{"formula": "hydroxylated monoclinic ZrO2(-111), with 4.5 bridging OH per nm²", "case": "H2 adsorbed on a full inhibitor layer of acetylacetone (enol) (bound by Hacac + OH* → C5H7O2* + H2O; 3.0 per nm²), 1.33 nm² cell, gas at 10 Pa", "xc": "transition-state theory on r2SCAN+rVV10", "remark": "this method missed its lab check on layers' densities and losses", "common logarithm of the fraction of sites occupied by the intact molecule at equilibrium at 250 °C, disregarding reactions": -8.7}
{"formula": "wurtzite GaN co-doped with Ca (8.33% of cation sites) and Zr (8.33% of cation sites)", "case": "single-domain, fully relaxed Ga40Ca4Zr4N48 supercell, one special quasi-random structure", "xc": "r2SCAN+rVV10", "remark": "not checked against measurements", "stiffness matrix element C11 [GPa]": 296, "stiffness matrix element C12 [GPa]": 134, "stiffness matrix element C13 [GPa]": 110, "stiffness matrix element C33 [GPa]": 296, "stiffness matrix element C44 [GPa]": 78}
{"formula": "InGaZnO4", "sg": "P2/m", "case": "Li on Zn's site next to interstitial H, Ga and Zn ordered in rows, charge +1, spin 1/2, about C1 symmetry", "xc": "DD-PBE0 on HSE06 geometries", "N↑ − N↓ summed over all Ga atoms [electrons]": -0.02, "N↑ − N↓ summed over all H atoms [electrons]": 0.00, "N↑ − N↓ summed over all In atoms [electrons]": 0.00, "N↑ − N↓ summed over all Li atoms [electrons]": -0.01, "N↑ − N↓ summed over all O atoms [electrons]": 1.02, "N↑ − N↓ summed over all Zn atoms [electrons]": 0.01}
{"formula": "hydroxylated wurtzite ZnO(0001), with 5.6 bridging OH per nm²", "case": "band of the O-H stretch of OH bonded to three Zn (6 modes per cell), 1.1 nm² cell", "xc": "rev-vdW-DF2", "remark": "the slab has an unscreened polarization field", "bond length averaged over the stretching bonds [Å]": 0.972}
{"formula": "amorphous In-Ga-Zn oxide (In:Ga:Zn = 1:3:2)", "case": "metal with a share of the trapped electrons at an O vacancy holding one H (charge -1; with two electrons trapped on metals)", "xc": "LAK ΔSCF on r2SCAN geometries", "remark": "not checked against measurements; a learned potential made the glass; most sites may ionize in a larger cell; some sites include a lasting rearrangement of the glass; most sites are probably less stable than at charge +1", "1σ spread of the Zn 2p core-level binding-energy shift over 5 sites where that atom is Zn [eV]": 0.51}
{"formula": "gaseous Ru(PhEt)(dmbd)⁻", "case": "doublet, anion of: (2,3-dimethylbutadiene)(ethylbenzene)ruthenium", "xc": "ωB97X-D3(BJ)", "remark": "the ion is at best metastable", "vibrational zero-point energy [eV]": 8.152}
{"formula": "ring → chain transition of a C6 cluster adsorbed on the (111) face of Ir", "case": "chain-C6: a chain of bare carbon atoms, ring-C6: a ring of bare carbon atoms", "xc": "harmonic transition-state theory on r2SCAN+rVV10//rev-vdW-DF2", "remark": "the same calculation in rev-vdW-DF2 missed its lab check on barriers", "lg(k_fwd/s⁻¹) at 200 °C": -1.2, "lg(k_fwd/s⁻¹) at 300 °C": 1.5, "lg(k_fwd/s⁻¹) at 400 °C": 3.4, "log10 kr (s⁻¹) for the reverse reaction at 300 °C": 1.6}
{"formula": "intermetallic RuAl", "sg": "No. 221", "case": "bound C–vacancy pair, with the vacancy on the Al site,, 4 Ru and 1 Al around the carbon atom", "xc": "r²SCAN", "remark": "not checked against measurements; the lone vacancy reconstructs, with one Ru atom moved from its own site to a site of Al", "Eb of interstitial C to the vacancy (no ZPE, Eb > 0 for attraction) [eV]": 1.09, "interstitial C–vacancy binding energy including zero-point energy (positive = attractive) [eV]": 1.12}
{"formula": "an isolated pair of neutral S and Ag atoms", "case": "lowest electronic state found, spin-unrestricted", "xc": "scalar-relativistic r2SCAN", "net number of unpaired spins at a separation of 0.25 Å": 1, "net number of unpaired spins at a separation of 0.3 Å": 3, "net number of unpaired spins at a separation of 0.35 Å": 1, "net number of unpaired spins at a separation of 0.4 Å": 1, "net number of unpaired spins at a separation of 0.45 Å": 1, "net number of unpaired spins at a separation of 0.5 Å": 1}
{"formula": "added Mo atom in organosilicate glass (SiCOH), methyl-to-silicon ratio 2:3", "case": "charge +2, Fermi level at the gap centre, ⟨lowest-energy site⟩ averaged over the simulation cells", "xc": "HSE06 on r2SCAN geometries", "remark": "not checked against measurements; the glass is a bond-switching model", "solution energy referenced to the isolated Mo atom [eV]": -0.27}
{"formula": "wurtzite AlN doped with 16.7% La on the cation sites", "case": "film orientation (0001), +2% biaxial strain, Al40La8N48 simulation cell, one quasi-random structure", "xc": "r2SCAN+rVV10", "remark": "this method missed its lab check", "ε∞ perpendicular to c": 5.16, "ε∞ parallel to c": 5.23}
{"formula": "amorphous In-Ga-Zn oxide (In:Ga:Zn = 5:1:6)", "case": "O atom (bonded to 1 Ga and 2 Zn; 3.29 Å from the defect) at interstitial H (charge +1; as a hydroxyl; nearest metals Zn at 2.4 Å, Zn at 2.5 Å, In at 2.5 Å, Zn at 2.5 Å and Ga at 2.6 Å)", "xc": "r²SCAN", "remark": "not checked against measurements; a learned potential made the glass; without the cell's charged background, about 0.2 eV higher per unit of positive charge; with the core hole its sign may differ", "O 1s binding energy shift without final-state effects, relative to the O average in the defect-free film [eV]": -0.08, "initial-state contribution to the O 1s binding energy shift, referenced to the same atom with no defect present [eV]": 0.01}
{"formula": "zinc-blende-type GaN alloyed with Zn and Ta at cation fractions of 33.3% and 16.7%, respectively", "case": "fully relaxed, single Ga24Zn16Ta8N48 SQS", "xc": "LDA", "remark": "the same calculation in HSE06 missed its lab check", "computed band gap Eg (counting any defect levels) [eV]": 0.70}
{"formula": "gaseous RuF2(OH)", "case": "name: difluoro(hydroxo)ruthenium", "xc": "PBE0-D3(BJ)//ωB97X-D3(BJ)", "remark": "not checked against measurements; a ground state's spin is unsure; not a one-electron transition, so may not be a spectrum's first strong band", "vertical detachment energy of the anion [eV]": 3.03}
{"formula": "a shorted capacitor of polar (Pca21) ZrO2 (001) between V(110) electrodes", "case": "8 cation planes thick, bcc V strained to fit the film, abrupt single-domain model, polarization counted from cubic fluorite", "xc": "PBEsol with a finer k-mesh on r2SCAN+rVV10 geometries", "remark": "the same calculation in r2SCAN+rVV10 missed its lab check; a band edge is near the Fermi level in r2SCAN+rVV10, so carriers may spill into the film; includes any change in the interface's bonding", "electron barrier change ΔΦn upon polarization switching (away from the electrode minus toward it) [eV]": 0.51}
{"formula": "Al(dmap)Cl2 adsorbed on Al-terminated θ-CuAl2(001)", "case": "dmap: 1-dimethylamino-2-propoxide", "xc": "detailed balance with unit sticking on rev-vdW-DF2", "remark": "this method missed its lab check on binding energies", "desorption rate constant at 200 °C, log10(k/s⁻¹)": -0.9, "desorption rate constant at 300 °C, log10(k/s⁻¹)": 2.3, "desorption rate constant at 400 °C, log10(k/s⁻¹)": 4.6}